DFT results

SnHfSiO6 (P2); MACE-MPA-0 (machine-learned potential); volume: 20.2 Å³ per atom